{"formula": "(2×1) reconstruction of clean Si(001)", "case": "band of the bend of GeH bonded to three Si (2 modes per cell) at the reacting site after the step GeH4(g) → GeH3* + H* (at neighbouring atoms of two dimers in one row (bare Ge and bare Ge)), simulation cell of 2.4 nm²", "xc": "r²SCAN+rVV10", "remark": "not checked against measurements; this method's intensities are noisy on Si and Ge, and weak ones by twofold or more; the product may have lower forms", "infrared intensity (per cell, field normal to the surface) [km/mol]": 0.6}
{"formula": "Hf₀.₅Zr₀.₅O₂/SiO₂ on a (001)-oriented silicon substrate", "case": "O atom (bonded to 2 Si at 1.62 to 1.64 Å with an angle of 142°; 2.6 Å into the amorphous SiO2 from the Si/SiO2 interface at the channel's lower face) in a stack", "xc": "HSE06 hybrid DFT", "remark": "one small model of the interface", "intrinsic-atomic-orbital (IAO) charge of O (ground state) [e]": -0.93}
{"formula": "selenium–xenon neutral-atom pair in isolation", "case": "for the lowest-energy unrestricted determinant found", "xc": "scalar-relativistic r²SCAN", "expectation value of S² (0.3 Å apart)": 6.02, "expectation value of S² (0.35 Å apart)": 0.00, "expectation value of S² (0.4 Å apart)": 2.01, "expectation value of S² (0.45 Å apart)": 1.00, "expectation value of S² (0.5 Å apart)": 6.01, "expectation value of S² (0.6 Å apart)": 6.01}
{"formula": "AlBr₃* on Al/Sc-terminated Al₃Sc(111)", "xc": "detailed balance with unit sticking on RPBE//rev-vdW-DF2", "remark": "the same calculation in rev-vdW-DF2 missed its lab check on binding energies", "log10 of the desorption rate constant in s⁻¹ (200 °C)": 5.9, "log10 of the desorption rate constant in s⁻¹ (300 °C)": 7.6, "log10 of the desorption rate constant in s⁻¹ (400 °C)": 8.8}
{"formula": "amorphous HfO2", "case": "reaction Hf-O + CH3OH → Hf-OCH3 + H-O of one molecule with one Hf-O bond, at one 2.17 Å bond picked as typical, with the attacked Hf bonded to 7 O, and the leaving O to 4 Hf at angles of 101°, 106° and 130° to the bond", "xc": "r²SCAN+rVV10", "remark": "this method missed its lab check on reaction energies; a learned potential made the glass; other bonds change too; the search is unsure in glasses with a metal; the attacked bond doesn't fully break", "free energy of reaction (each gas at 1 bar, 25 °C) [eV]": 3.57, "free energy of reaction (each gas at 1 bar, 400 °C) [eV]": 4.40, "free energy of reaction (each gas at 1 bar, 900 °C) [eV]": 5.48}
{"formula": "Ga₂O₃ (amorphous)", "case": "O atom (bonded to 3 Ga; to 4 Ga without the defect; 3.76 Å from the defect) at an O vacancy (charge 0; the missing O was bonded to 3 Ga; nearest metals Ga at 1.7 Å, Ga at 1.9 Å, Ga at 3.1 Å, Ga at 3.2 Å and Ga at 3.7 Å)", "xc": "r2SCAN meta-GGA", "remark": "such values missed their lab check; a learned potential made the glass; includes a lasting rearrangement of the glass", "quadrupole coupling C_Q of ¹⁷O [MHz]": 3.75, "field-gradient asymmetry η": 0.61}
{"formula": "4H-SiC", "sg": "P63mc", "case": "interstitial P, 4H polytype, charge +3, no free-carrier scattering, 1e20 defects/cm³, 300 K, relaxation-time approximation", "xc": "PBEsol (partly with r²SCAN force constants) + T-matrix and Boltzmann transport", "remark": "the same calculation in r2SCAN missed its lab check on dopants that give free carriers; the defect's scattering is probably a little low; from a small supercell, whose images affect the defect strongly; the force constants are rough", "phonon frequency (below which 50% of the heat is carried) [THz]": 3.4, "phonon mean free path (below which 50% of the heat is carried) [nm]": 1100}
{"formula": "TiF/C54-TiSi₂(111) (Si-terminated, Si precoverage 8.8 nm⁻²)", "case": "A = 1.36 nm²", "xc": "optB88-vdW//rev-vdW-DF2", "remark": "the same calculation in rev-vdW-DF2 missed its lab check on clean surfaces", "formation energy (against Ti(s), HF(g) and H2(g)) [eV]": -2.55, "change in adsorption energy from the clean surface (positive if weaker) [eV]": -0.10}
{"formula": "rutile TiO2", "sg": "P42/mnm", "case": "Al on Ti's site next to a vacancy of O, charge 0, spin 1/2, about C1 symmetry, nucleus: Ti with 6 O at 1.99 to 2.08 Å, with the most spin", "xc": "HSE06 hybrid DFT", "remark": "hardly checked against measurements for such a metal; much of the isotropic part may be the PAW potential's error; the orbital term is left out, and may be large", "principal ⁴⁷Ti hyperfine value (smallest in size) [MHz]": 13.3, "principal ⁴⁷Ti hyperfine value (middle in size) [MHz]": 21.5, "principal ⁴⁷Ti hyperfine value (largest in size) [MHz]": 57.9, "core-polarization part of the isotropic ⁴⁷Ti hyperfine coupling [MHz]": 47.7}
{"formula": "adsorbed S adatom on a free-standing single puckered layer of SnS", "xc": "r²SCAN+rVV10", "remark": "one charge is never the lowest in HSE06 (negative U); an unsure charge correction; such values missed their lab check", "transition level above valence band (+2/+1) [eV]": -0.23, "transition level below conduction band (+2/+1) [eV]": 2.10, "transition level relative to the vacuum level (+2/+1) [eV]": -5.19}
{"formula": "I-doped stepped Rh(211) (one dopant atom on the Rh site 4.5 Å below the surface)", "xc": "r²SCAN+rVV10 on rescaled rev-vdW-DF2 geometries", "remark": "the same calculation in rev-vdW-DF2 missed its lab check on pure metals; the slab may have a lower magnetic state", "substitution energy (I taken from gaseous HI minus ½ H2, Rh returned to solid Rh) [eV]": 2.61}
{"formula": "A15 Nb3Al", "sg": "Pm-3n", "xc": "optB88-vdW//rev-vdW-DF2", "harmonic enthalpy of formation at 298 K [eV/atom]": -0.172}